Calculated properties

Task: estimate the HSE06 (relaxed in HSE06) result for a single F-for-O substitution in a low-density model of amorphous InGaZnO$_4$ at 4.75 g/cm³ (oxygen site, original nearest neighbors: Zn 2.06 Å, In 2.07 Å, In 2.09 Å) (remark: a learned potential made the glass; not checked against measurements; one site in one model).
Answer: incorporation energy of ½F$_2$ into the O vacancy (initial charge 0, final charge +1, Fermi energy at the CBM, negative if exothermic) -3.16 eV and incorporation energy of ½F$_2$ into the O vacancy (initial charge +2, final charge +1, Fermi energy at the CBM, negative if exothermic) -4.46 eV